Computed values

1. a-In-Zn-O (cation ratio In:Zn = 5:1), O atom (bonded to 3 In; to 4 In without the defect; 2.98 Å from the defect) at an O vacancy holding two H (charge +2; as one H on metal and a hydroxyl; the missing O was bonded to 2 In and 1 Zn; nearest metals Zn at 1.8 Å, In at 2.2 Å, In at 2.5 Å, In at 3.4 Å and In at 3.4 Å): r2SCAN meta-GGA (remark: not checked against measurements; a learned potential made the glass; without the cell's charged background, about 0.2 eV higher per unit of positive charge; with the core hole its sign may differ) initial-state O 1s binding-energy shift (relative to its element's mean in the defect-free film) 0.38 eV, initial-state O 1s binding-energy shift (relative to the same atom without the defect) 0.22 eV
2. amorphous In-Ga-Zn oxide (In:Ga:Zn = 3:1:2), O atom (bonded to 2 In and 2 Zn; 2.91 Å from the defect) at an O vacancy holding one H (charge -1; as H on metal; the missing O was bonded to 1 In and 2 Zn; nearest metals Zn at 1.8 Å, Zn at 2.0 Å, In at 2.1 Å, In at 3.3 Å and Ga at 3.4 Å): r2SCAN meta-GGA (remark: not checked against measurements; a learned potential made the glass; it may ionize in a larger cell; metals trap two of the electrons, and in HSE06 such forms are almost never as stable as charge +1; without the cell's charged background, about 0.2 eV higher per unit of positive charge; with the core hole its sign may differ) initial-state O 1s binding-energy shift (relative to its element's mean in the defect-free film) -0.01 eV, initial-state O 1s binding-energy shift (relative to the same atom without the defect) 0.03 eV
3. a-Ga-Zn-O (cation ratio Ga:Zn = 1:5), O atom (bonded to 4 Zn; 3.93 Å from the defect) at interstitial H (charge -1; as a hydroxyl; nearest metals Zn at 2.3 Å, Zn at 2.4 Å, Zn at 2.5 Å, Ga at 2.5 Å and Zn at 2.7 Å): r2SCAN meta-GGA (remark: not checked against measurements; a learned potential made the glass; metals trap two of the electrons, and in HSE06 such forms are almost never as stable as charge +1; includes a lasting rearrangement of the glass; without the cell's charged background, about 0.2 eV higher per unit of positive charge; with the core hole its sign may differ) initial-state O 1s binding-energy shift (relative to its element's mean in the defect-free film) -0.05 eV, initial-state O 1s binding-energy shift (relative to the same atom without the defect) 0.02 eV
4. amorphous In-Ga-Zn oxide (In:Ga:Zn = 2:3:1), O atom (bonded to 2 In, 1 Ga and 1 Zn; 2.94 Å from the defect) at interstitial H (charge +1; as a hydroxyl; nearest metals Ga at 2.3 Å, Ga at 2.6 Å, In at 2.6 Å, In at 3.0 Å and Ga at 3.0 Å): r2SCAN meta-GGA (remark: not checked against measurements; a learned potential made the glass; without the cell's charged background, about 0.2 eV higher per unit of positive charge; with the core hole its sign may differ) initial-state O 1s binding-energy shift (relative to its element's mean in the defect-free film) 0.23 eV, initial-state O 1s binding-energy shift (relative to the same atom without the defect) -0.05 eV
5. a-Ga-Zn-O (cation ratio Ga:Zn = 5:1), O atom (bonded to 3 Ga; 3.27 Å from the defect) at an O vacancy holding one H (charge -1; as H on metal; the missing O was bonded to 3 Ga; nearest metals Ga at 1.9 Å, Ga at 2.0 Å, Ga at 2.5 Å, Ga at 2.9 Å and Zn at 3.0 Å): r2SCAN meta-GGA (remark: not checked against measurements; a learned potential made the glass; metals trap two of the electrons; includes a lasting rearrangement of the glass; without the cell's charged background, about 0.2 eV higher per unit of positive charge; with the core hole its sign may differ) initial-state O 1s binding-energy shift (relative to its element's mean in the defect-free film) -0.12 eV, initial-state O 1s binding-energy shift (relative to the same atom without the defect) 0.23 eV
6. a-Ga-Zn-O (cation ratio Ga:Zn = 2:1), O atom (bonded to 2 Ga and 1 Zn; 3.66 Å from the defect) at an O vacancy holding one H (charge +1; as H on metal; the missing O was bonded to 3 Ga; nearest metals Ga at 1.6 Å, Ga at 2.7 Å, Ga at 3.2 Å, Ga at 3.4 Å and Zn at 3.4 Å): r2SCAN meta-GGA (remark: not checked against measurements; a learned potential made the glass; without the cell's charged background, about 0.2 eV higher per unit of positive charge; with the core hole its sign may differ) initial-state O 1s binding-energy shift (relative to its element's mean in the defect-free film) -0.03 eV, initial-state O 1s binding-energy shift (relative to the same atom without the defect) 0.13 eV
7. a-In-Ga-O (cation ratio In:Ga = 1:5), O atom (bonded to 1 In and 2 Ga; 2.90 Å from the defect) at an O vacancy (charge 0; the missing O was bonded to 1 In and 2 Ga; nearest metals Ga at 1.5 Å, In at 1.8 Å, Ga at 2.3 Å, Ga at 3.2 Å and Ga at 3.4 Å): r2SCAN meta-GGA (remark: not checked against measurements; a learned potential made the glass; with the core hole its sign may differ) initial-state O 1s binding-energy shift (relative to its element's mean in the defect-free film) 0.17 eV, initial-state O 1s binding-energy shift (relative to the same atom without the defect) -0.12 eV
8. amorphous InGaZnO_x (In/Ga/Zn molar ratio 3/2/1), O atom (bonded to 1 In, 1 Ga and 1 Zn; 3.20 Å from the defect) at interstitial H (charge +1; as a hydroxyl; nearest metals Ga at 2.3 Å, Zn at 2.5 Å, Ga at 2.7 Å, In at 2.7 Å and Ga at 3.0 Å): r2SCAN meta-GGA (remark: not checked against measurements; a learned potential made the glass; without the cell's charged background, about 0.2 eV higher per unit of positive charge; with the core hole its sign may differ) initial-state O 1s binding-energy shift (relative to its element's mean in the defect-free film) 0.34 eV, initial-state O 1s binding-energy shift (relative to the same atom without the defect) -0.05 eV